r2SCAN on HSE06 geometries gives the (B_Si + C_Si) complex in 3C-silicon carbide (F-43m) (3C polytype, charge 0, spin 1/2, about Cs symmetry, nucleus: C with 4 Si at 1.88 to 1.89 Å, 2.94 Å from the atom with the most spin, mean of 2 alike) a net spin within the atom's Voronoi cell of 0.038 electrons.

HSE06 predicts that the (Mg_Hf + Si_Hf) complex in hafnium oxide (HfO2) (Pca21) (charge -1, spin 1/2, about C1 symmetry, nucleus: Hf with 7 O at 2.03 to 2.44 Å, 2.44 Å from the atom with the most spin) (remark: this charge is never the stable one; the electron may be partly the host's own) has a net spin within the atom's Voronoi cell of -0.004 electrons and an atomic d spin population ρ_d (PAW sphere) of -0.003 electrons.

DD-PBE0 on HSE06 geometries predicts that the (Bi_Si + N_i) complex in silicon (Si) (charge +1, spin 1/2, about Cs symmetry, nucleus: Si with 4 Si at 2.34 to 2.36 Å, 3.73 Å from the atom with the most spin, mean of 2 alike) (remark: sensitive to the k-mesh) has a net spin within the atom's Voronoi cell of 0.026 electrons.

r2SCAN on HSE06 geometries gives N on O's site next to W on Hf's site in HfZrO4 (Pc) (polar orthorhombic phase, Hf and Zr in alternate (001) planes, charge -1, spin 1, on the O site with 2 Hf and 2 Zr at a mean 2.19 Å, about C1 symmetry, nucleus: W with 1 N at 2.05 Å and 6 O at 2.06 to 2.30 Å, part of the defect and with the most spin) a net spin within the atom's Voronoi cell of 1.442 electrons.

PBEsol on HSE06 geometries gives the Ir_Zr defect in baddeleyite (zirconia) (charge +1, spin 1, about C1 symmetry, nucleus: Zr with 7 O at 2.04 to 2.39 Å, 3.37 Å from the atom with the most spin) (remark: the ground state is unsure) a net spin within the atom's Voronoi cell of 0.005 electrons.

DD-PBE0 on HSE06 geometries gives As on N's site next to P on N's site in wurtzite GaN (P63mc) (charge +1, spin 1/2, about C1 symmetry, nucleus: P with 4 Ga at 2.23 to 2.28 Å, part of the defect, 3.0 Å from the atom with the most spin) a net spin within the atom's Voronoi cell of 0.247 electrons.